{"formula": "Ni₅Pt₇", "sg": "#123", "case": "double counting: fixed, bands: pbesol, kelvin: 600", "xc": "PBEsol+DMFT at 600 K with a fixed double counting, paramagnetic", "DMFT bandgap E_g in the PM phase [eV]": 0.0, "DMFT mass enhancement": 1.57, "DMFT Sommerfeld coefficient per mole of formula units [mJ/(mol K²)]": 79.1, "maximum single-axis long-lived local moment of the paramagnetic phase from DMFT [Bohr magnetons]": 0.40, "largest equal-time local moment ⟨m_z²⟩^(1/2) from dynamical mean-field theory (DMFT) [Bohr magnetons]": 1.08}
{"formula": "Nb₂VN₃", "sg": "#187", "case": "double counting: following, bands: r2scan, kelvin: 600", "xc": "r2SCAN+DMFT at 600 K, paramagnetic", "DMFT bandgap E_g in the PM phase [eV]": 0.0, "maximum single-axis long-lived local moment of the paramagnetic phase from DMFT [Bohr magnetons]": 0.78, "largest equal-time local moment ⟨m_z²⟩^(1/2) from dynamical mean-field theory (DMFT) [Bohr magnetons]": 1.86}
{"formula": "Fe5Co3Ni2", "sg": "R-3m", "case": "u: 6.2, double counting: fixed, bands: pbesol, kelvin: 600", "xc": "PBEsol+DMFT at 600 K with U = 6.2 eV and a fixed double counting, paramagnetic", "DMFT bandgap E_g in the PM phase [eV]": 0.0, "maximum single-axis long-lived local moment of the paramagnetic phase from DMFT [Bohr magnetons]": 2.45, "largest equal-time local moment ⟨m_z²⟩^(1/2) from dynamical mean-field theory (DMFT) [Bohr magnetons]": 2.70}
{"formula": "Sm₂MnCo₃Si₄", "sg": "#115", "case": "j: 0.68, double counting: fixed, bands: r2scan, kelvin: 600", "xc": "r2SCAN+DMFT at 600 K with J = 0.68 eV and a fixed double counting, paramagnetic", "remark": "4f levels left out; 4f moments left out", "DMFT bandgap E_g in the PM phase [eV]": 0.0, "maximum single-axis long-lived local moment of the paramagnetic phase from DMFT [Bohr magnetons]": 1.54, "largest equal-time local moment ⟨m_z²⟩^(1/2) from dynamical mean-field theory (DMFT) [Bohr magnetons]": 2.36}
{"formula": "Heusler Co₂TiSn", "case": "double counting: fixed, bands: pbesol, kelvin: 600", "xc": "PBEsol+DMFT at 600 K with a fixed double counting, paramagnetic", "DMFT bandgap E_g in the PM phase [eV]": 0.0, "DMFT mass enhancement": 2.04, "DMFT Sommerfeld coefficient per mole of formula units [mJ/(mol K²)]": 25.9, "maximum single-axis long-lived local moment of the paramagnetic phase from DMFT [Bohr magnetons]": 0.55, "largest equal-time local moment ⟨m_z²⟩^(1/2) from dynamical mean-field theory (DMFT) [Bohr magnetons]": 1.59}
{"formula": "MnTaN", "sg": "#129", "case": "j: 0.38, double counting: following, bands: pbesol, kelvin: 600", "xc": "PBEsol+DMFT at 600 K with J = 0.38 eV, paramagnetic", "DMFT bandgap E_g in the PM phase [eV]": 0.0, "DMFT mass enhancement": 1.49, "DMFT Sommerfeld coefficient per mole of formula units [mJ/(mol K²)]": 12.6, "maximum single-axis long-lived local moment of the paramagnetic phase from DMFT [Bohr magnetons]": 0.57, "largest equal-time local moment ⟨m_z²⟩^(1/2) from dynamical mean-field theory (DMFT) [Bohr magnetons]": 1.77}
{"formula": "MoN₄", "sg": "#149", "case": "double counting: following, bands: r2scan, kelvin: 600", "xc": "r2SCAN+DMFT at 600 K, paramagnetic", "DMFT bandgap E_g in the PM phase [eV]": 0.0, "DMFT mass enhancement": 1.00, "DMFT Sommerfeld coefficient per mole of formula units [mJ/(mol K²)]": 7.0, "maximum single-axis long-lived local moment of the paramagnetic phase from DMFT [Bohr magnetons]": 0.11, "largest equal-time local moment ⟨m_z²⟩^(1/2) from dynamical mean-field theory (DMFT) [Bohr magnetons]": 1.67}
{"formula": "TiMnGe", "sg": "P-62m", "case": "j: 0.73, double counting: fixed, kelvin: 600", "xc": "PBEsol+DMFT at 600 K with J = 0.73 eV and a fixed double counting, paramagnetic", "DMFT bandgap E_g in the PM phase [eV]": 0.0, "DMFT mass enhancement": 3.50, "DMFT Sommerfeld coefficient per mole of formula units [mJ/(mol K²)]": 28.3, "maximum single-axis long-lived local moment of the paramagnetic phase from DMFT [Bohr magnetons]": 1.90, "largest equal-time local moment ⟨m_z²⟩^(1/2) from dynamical mean-field theory (DMFT) [Bohr magnetons]": 2.66}
{"formula": "Co₃In₇", "sg": "#229", "case": "double counting: fixed, bands: pbesol, kelvin: 600", "xc": "PBEsol+DMFT at 600 K with a fixed double counting, paramagnetic", "DMFT bandgap E_g in the PM phase [eV]": 0.0, "DMFT mass enhancement": 1.73, "DMFT Sommerfeld coefficient per mole of formula units [mJ/(mol K²)]": 37.1, "maximum single-axis long-lived local moment of the paramagnetic phase from DMFT [Bohr magnetons]": 0.53, "largest equal-time local moment ⟨m_z²⟩^(1/2) from dynamical mean-field theory (DMFT) [Bohr magnetons]": 1.46}
{"formula": "Cr₂CoP₃", "sg": "#62", "case": "double counting: fixed, bands: pbesol, kelvin: 600", "xc": "PBEsol+DMFT at 600 K with a fixed double counting, paramagnetic", "DMFT bandgap E_g in the PM phase [eV]": 0.0, "DMFT mass enhancement": 1.76, "DMFT Sommerfeld coefficient per mole of formula units [mJ/(mol K²)]": 24.2, "maximum single-axis long-lived local moment of the paramagnetic phase from DMFT [Bohr magnetons]": 0.81, "largest equal-time local moment ⟨m_z²⟩^(1/2) from dynamical mean-field theory (DMFT) [Bohr magnetons]": 2.11}
{"formula": "Mo2Mn3Si", "sg": "P63/mmc", "case": "double counting: fixed, kelvin: 600", "xc": "PBEsol+DMFT at 600 K with a fixed double counting, paramagnetic", "DMFT bandgap E_g in the PM phase [eV]": 0.0, "DMFT mass enhancement": 2.30, "DMFT Sommerfeld coefficient per mole of formula units [mJ/(mol K²)]": 71.7, "DMFT persistent local moment [Bohr magnetons]": 1.30, "instantaneous local moment (DFT+DMFT) [Bohr magnetons]": 2.31}
{"formula": "Y₂Co₃Ru", "sg": "#166", "case": "double counting: fixed, bands: r2scan, kelvin: 600", "xc": "r2SCAN+DMFT at 600 K with a fixed double counting, paramagnetic", "DMFT bandgap E_g in the PM phase [eV]": 0.0, "maximum single-axis long-lived local moment of the paramagnetic phase from DMFT [Bohr magnetons]": 0.40, "largest equal-time local moment ⟨m_z²⟩^(1/2) from dynamical mean-field theory (DMFT) [Bohr magnetons]": 1.49}
{"formula": "MnAlSi", "sg": "P4/nmm", "case": "double counting: fixed, bands: r2scan, kelvin: 600", "xc": "r2SCAN+DMFT at 600 K with a fixed double counting, paramagnetic", "DMFT bandgap E_g in the PM phase [eV]": 0.0, "maximum single-axis long-lived local moment of the paramagnetic phase from DMFT [Bohr magnetons]": 1.54, "largest equal-time local moment ⟨m_z²⟩^(1/2) from dynamical mean-field theory (DMFT) [Bohr magnetons]": 2.32}
{"formula": "CoPdGe", "sg": "#129", "xc": "PBEsol+DMFT at 600 K with a fixed double counting, paramagnetic", "DMFT bandgap E_g in the PM phase [eV]": 0.0, "DMFT mass enhancement": 1.73, "DMFT Sommerfeld coefficient per mole of formula units [mJ/(mol K²)]": 13.5, "largest equal-time local moment ⟨m_z²⟩^(1/2) from dynamical mean-field theory (DMFT) [Bohr magnetons]": 1.46, "maximum single-axis long-lived local moment of the paramagnetic phase from DMFT [Bohr magnetons]": 0.52}
{"formula": "NiTi₂N₃", "sg": "#12", "case": "double counting: fixed, bands: pbesol, kelvin: 600", "xc": "PBEsol+DMFT at 600 K with a fixed double counting, paramagnetic", "DMFT bandgap E_g in the PM phase [eV]": 0.3, "maximum single-axis long-lived local moment of the paramagnetic phase from DMFT [Bohr magnetons]": 0.92, "largest equal-time local moment ⟨m_z²⟩^(1/2) from dynamical mean-field theory (DMFT) [Bohr magnetons]": 1.35}
{"formula": "Co3Ni4Pt", "sg": "Amm2", "xc": "r2SCAN+DMFT at 600 K with a fixed double counting, paramagnetic", "DMFT bandgap E_g in the PM phase [eV]": 0.0, "largest equal-time local moment ⟨m_z²⟩^(1/2) from dynamical mean-field theory (DMFT) [Bohr magnetons]": 1.71, "maximum single-axis long-lived local moment of the paramagnetic phase from DMFT [Bohr magnetons]": 1.13}